Calculated properties

[r2SCAN+rVV10] one Cl2 molecule on free-standing graphene with a six-atom hole (one ring) whose 6 rim atoms are replaced by O, in its physisorption well: largest displacement of an atom of the sheet = 0.03 Å, net spin moment = 0.00 μB